DFT results

We ran GGA-PBEsol on orthorhombic PdSn (+1.6% strain applied along the [010] axis) and found that its DOS within ~0.2 eV of E$_{F}$ is 0.236 states/eV per atom.
When YAu2Zn5 (Immm) is calculated with r2SCAN-L (remark: doubtful: it includes the strain energy of another functional's geometry), the E$_{f}$ is -0.3 eV per atom.
When hexagonal MgZr$_{8}$ (P6/mmm, no. 191) is calculated with r2SCAN+SOC, the DOS within ~0.2 eV of E$_{F}$ is 0.840 states/eV per atom.
When orthorhombic La$_{2}$CoFeSi$_{4}$ (Amm2, no. 38) is calculated with r²SCAN, the DOS within ~0.2 eV of E$_{F}$ is 0.408 states/eV per atom.
When tetragonal NaLaSn$_{2}$O$_{6}$ (P4/mmm, no. 123) is calculated with SevenNet-l3i5+D3(BJ) (machine-learned potential), the Voigt–Reuss–Hill shear modulus is 77.21 GPa, the Young's modulus (Voigt–Reuss–Hill average) is 199.0 GPa, the C$_{11}$ is 290.9 GPa, the C$_{12}$ is 76.06 GPa, the C$_{13}$ is 97.36 GPa and the C$_{33}$ is 289.1 GPa.
We ran MACE-MPA-0 (machine-learned potential) on Hf2V3Cu (R-3m) (remark: without LO-TO splitting) and found that its highest Γ-point phonon frequency is 250 cm⁻¹.
When rhombohedral ZnInAsSe (R3m, no. 160) (biaxially strained by +3% in the (0001) plane) is calculated with GGA-PBEsol, the lowest photon energy hν with α ≥ 10 μm⁻¹ is 1.707 eV, the optical reflectance for 589 nm light is 36.99 %, the refractive index n (λ = 589 nm) is 3.887, the k at 589 nm is 0.891, the refractive index n (λ = 193 nm) is 1.379 and the k at 193 nm is 2.269.
We ran r²SCAN on Cs2RbTl3I6 (C2/m) (-2.4% biaxial strain in the (001) plane) and found that its strain energy E$_{s}$ is 2.219 meV atom⁻¹ and its average in-plane normal stress (+ tensile, − compressive) is -0.293 GPa.